Calculated properties

| Crystal | Space group | Case | Functional | Electron affinity χ [eV] |
|---|---|---|---|---|
| ScOBr | - | neutral O vacancy in a sheet, 24-atom cell | BLYP | 3.8 |
| copper sulfate (CuSO4) | - | neutral missing Cu atom in a sheet, 24-atom cell | DFT-LDA | 7.5 |
| rhombohedral Al2B3P4As(11-20) surface | R3m | 6.9 Å film | DFT-LDA | 4.8 |
| orthorhombic In3PAs2(100) surface | Imm2 | 6.4 Å film | r2SCAN meta-GGA | 4.4 |